Calculations on InAs0.125P0.875/In0.625Ga0.375As on In0.625Ga0.375As(110) with HSE06 + spin-orbit coupling yield a CBO (In$_{0.625}$Ga$_{0.375}$As − InAs$_{0.125}$P$_{0.875}$) of -0.308 eV, a VBO (InAs$_{0.125}$P$_{0.875}$ − In$_{0.625}$Ga$_{0.375}$As) of -0.368 eV, a computed E$_g$(InAs$_{0.125}$P$_{0.875}$) of 1.201 eV and a computed E$_g$(In$_{0.625}$Ga$_{0.375}$As) of 0.524 eV.
With HSE06 + spin-orbit coupling, we obtain for the junction between ZnSe and GaAs$_{1-x}$Sb$_x$ (x = 0.1875) grown on GaAs(110) (remark: this method failed a lab check: barrier for electrons) a CBO (GaAs$_{0.8125}$Sb$_{0.1875}$ − ZnSe) of -0.020 eV.
With HSE06 + spin-orbit coupling, we obtain for the junction between GaAs and GaAs$_{1-x}$P$_x$ (x = 0.3125) grown on GaAs(001) a CBO (GaAs$_{0.6875}$P$_{0.3125}$ − GaAs) of 0.163 eV, a VBO (GaAs − GaAs$_{0.6875}$P$_{0.3125}$) of 0.083 eV, a computed E$_g$(GaAs) of 1.304 eV and a computed E$_g$(GaAs$_{0.6875}$P$_{0.3125}$) of 1.550 eV.
Calculations on the junction between KNbO$_3$ and LaAl$_x$In$_{1-x}$O$_3$ (x = 0.25) grown on Ba$_{0.5}$Pb$_{0.5}$TiO$_3$(001) with a dielectric-dependent hybrid + spin-orbit coupling (remark: this method failed a lab check: barrier for electrons) yield a CBO (LaAl$_{0.25}$In$_{0.75}$O$_3$ − KNbO$_3$) of 2.631 eV.